Calculated properties

reaction Nb(CH3)3Cl2* → Nb(CH3)3Cl* + Cl* on Si-terminated NbSi2(10-12) precovered with 3.3 N(CH3)2 per nm², simulation cell of 1.53 nm² in the surface plane
functional: rev-vdW-DF2
remark: the surface itself rearranges; the search may have missed a lower arrangement of the layer
breaking Nb-Cl bond distance at the TS: 3.29 Å
absolute value of the transition-state imaginary frequency, frozen slab: 73 1/cm
net Bader charge on the adsorbate in the activated complex: -0.82 e
ZPE correction to the forward barrier: -0.06 eV